hydrogenated amorphous silicon, with 10% H (modelled as H12Si108), reaction Si-Si + H2S → Si-SH + H-Si of one molecule with one Si-Si bond, at one 2.35 Å bond picked for a low transition state, with the attacked Si bonded to 4 Si, and the leaving Si to 4 Si at angles of 99°, 104° and 119° to the bond, with the molecule beside it, before it reacts by r2SCAN+rVV10 (remark: a learned potential made the glass) -> Si···Si separation between the attacked centre and the departing atom 2.35 Å, d(Si–S) between the attacked atom and the S from the molecule 2.41 Å, interatomic distance between the reacting molecule's S and the migrating H 1.36 Å, distance between the leaving Si and the transferred H 3.18 Å
amorphous SiOₓ with x = 1.5 (modelled as Si44O66), reaction Si-Si + H2 → Si-H + H-Si of one molecule with one Si-Si bond, at one 2.36 Å bond picked for a low transition state, with the attacked Si bonded to 2 O and 2 Si, and the leaving Si to 2 O and 2 Si at angles of 97°, 115° and 117° to the bond, with the molecule beside it, before it reacts by r2SCAN+rVV10 (remark: the glass is a bond-switching model) -> Si···Si separation between the attacked centre and the departing atom 2.37 Å, internuclear distance r between the target silicon and the molecule's hydrogen atom that attacks it 2.63 Å, distance between the attacking H of the molecule and the transferred H 0.75 Å, distance between the leaving Si and the transferred H 2.88 Å